Simulation summary

1. C12H4P2Se2 (#2): HSE06+D3(BJ) (remark: doubtful) hole effective mass m_h* harmonically averaged over directions 1.883 m_0
2. Br3Na2Tl (#71): mBEEF hole effective mass m_h* harmonically averaged over directions 0.759 m_0
3. O4SbY (#141): DFT-PBEsol (remark: doubtful) hole effective mass m_h* harmonically averaged over directions 1.734 m_0
4. Li2O (Pnma): DFT-HSE06 (remark: doubtful) hole effective mass m_h* harmonically averaged over directions 1.440 m_0
5. Rb6OSe2 (P-3m1): DFT-HSE06 (remark: doubtful) hole effective mass m_h* harmonically averaged over directions 1.299 m_0
6. F3La (#194): DFT-r2SCAN hole effective mass m_h* harmonically averaged over directions 1.301 m_0
7. CaBr2 (R-3m), on the lattice of SrBr2: MS1 hole effective mass m_h* harmonically averaged over directions 1.269 m_0
8. HgLi2Se3SiTe (#1), P1 ordering, 50% unlike pairs: DFT-PBEsol hole effective mass m_h* harmonically averaged over directions 0.702 m_0, energy difference ΔE with respect to the Cm ordered configuration 7.677 meV atom⁻¹
9. BaGe3O4 (#190): DFT-PBEsol hole effective mass m_h* harmonically averaged over directions 0.777 m_0, isotropic shear modulus μ (Hill approximation) 21.22 GPa, VRH Young's modulus 54.84 GPa, single-crystal elastic constant C11 48.83 GPa, single-crystal elastic constant C12 36.42 GPa
10. C38H22 (#14): DFT (LDA) (remark: doubtful) hole effective mass m_h* harmonically averaged over directions 3.853 m_0
11. O8Pb5Sr3 (#107), at the lattice parameters of Ba3Pb5O8: TASK hole effective mass m_h* harmonically averaged over directions 2.564 m_0
12. WSSe (P3m1), +0.75% biaxial strain in the (0001) plane: r2SCAN+D3(BJ) hole effective mass m_h* harmonically averaged over directions 0.801 m_0, E_strain 1.747 meV atom⁻¹, average in-plane normal stress (+ tensile, − compressive) 2.001 GPa
13. Al5AsGa2P6 (#160), pressurized to 1 GPa: DFT-PBEsol hole effective mass m_h* harmonically averaged over directions 0.372 m_0
14. InO3Sc (#160): DFT-r2SCAN (remark: doubtful) hole effective mass m_h* harmonically averaged over directions 0.782 m_0
15. CsK2MnO4 (#121): DFT-PBEsol (remark: doubtful) hole effective mass m_h* harmonically averaged over directions 6.117 m_0
16. RbNiO6I (P312), at 1.5 GPa: DFT-PBEsol (remark: doubtful) hole effective mass m_h* harmonically averaged over directions 4.010 m_0
17. Au3NaTe4Zr (#44): DFT-r2SCAN (remark: doubtful) hole effective mass m_h* harmonically averaged over directions 0.515 m_0
18. PbZrO3 (Amm2), -0.75% uniaxial strain along [001]: DFT-r2SCAN hole effective mass m_h* harmonically averaged over directions 0.608 m_0, E_strain 0.371 meV atom⁻¹, axial stress under uniaxial loading (tensile positive) -1.081 GPa
19. BeGa2Te4 (#82), ε_biax = +1% in the (001) plane: GLLB-SC hole effective mass m_h* harmonically averaged over directions 0.270 m_0
20. Mg3Cd3S4Se2 (P3m1), +1.5% biaxial strain in the (0001) plane: GAM hole effective mass m_h* harmonically averaged over directions 0.546 m_0, E_strain 2.688 meV atom⁻¹, average in-plane normal stress (+ tensile, − compressive) 1.263 GPa
21. anatase TiO2 (I41/amd), +2.25% shear strain between [001] and [110]: GFN1-xTB (tight binding) (remark: doubtful) hole effective mass m_h* harmonically averaged over directions 1.230 m_0 [expt.: unstrained TiO2 (anatase, I41/amd): hole mass = 0.8 m_e (298 K)]
22. Br6CaRbSb (#149): DFT-r2SCAN (remark: doubtful) hole effective mass m_h* harmonically averaged over directions 8.607 m_0
23. O4TaY (#115), pressurized to 10 GPa: WC hole effective mass m_h* harmonically averaged over directions 1.323 m_0
24. CaS5Sr4 (#139): DFT (LDA) hole effective mass m_h* harmonically averaged over directions 0.478 m_0
25. C16H16N2S4 (P-1), at 4 GPa: r2SCAN+D3(BJ)-ATM (remark: doubtful) hole effective mass m_h* harmonically averaged over directions 4.813 m_0
26. Br3Cs2I2Tl3 (#12): DFT (LDA) hole effective mass m_h* harmonically averaged over directions 0.697 m_0
27. SbScTe3 (#36): r2SCAN+rVV10 (remark: doubtful) hole effective mass m_h* harmonically averaged over directions 0.285 m_0
28. NbO5V (#129), uniaxial strain ∥ [100]: -0.75%: rev-vdW-DF2 hole effective mass m_h* harmonically averaged over directions 2.370 m_0, E_strain 0.319 meV atom⁻¹, axial stress under uniaxial loading (tensile positive) -1.002 GPa
29. RaCd2P2 (P-3m1): TM hole effective mass m_h* harmonically averaged over directions 0.170 m_0
30. C22H18N4O6S2 (P21/c), +0.5% uniaxial strain along [100]: r2SCAN+D3(BJ)-ATM (remark: doubtful) hole effective mass m_h* harmonically averaged over directions 4.647 m_0
31. Mg3VO4 (Cmmm): DFT-PBEsol (remark: doubtful) hole effective mass m_h* harmonically averaged over directions 2.295 m_0
32. BeMgP4Si2 (#82): DFT-PBEsol hole effective mass m_h* harmonically averaged over directions 0.369 m_0, isotropic shear modulus μ (Hill approximation) 46.02 GPa, VRH Young's modulus 117.2 GPa, single-crystal elastic constant C11 129.2 GPa, single-crystal elastic constant C12 61.14 GPa